First-principles data

A surface Zr atom (bonded to 6 O, and to C of the adsorbate; 1.6 Å below the adsorbate-free surface's top heavy atom) beside intact adsorbed Ru(EtCp)2 on hydroxylated m-ZrO<sub>2</sub>(-111) at a bridging OH coverage of 4.5 nm⁻² (adsorbate coverage of 0.75 per nm²) was studied in HSE06 ΔSCF on r2SCAN+rVV10 geometries (remark: its lab check passed, but had no case like this; its calibration, in a metal, may not carry over; less sure for a transition metal in a compound), where its core-level Zr 3d5/2 binding energy (from the vacuum level of the adsorbate-free surface, calibrated to one measured line) equals 185.91 eV.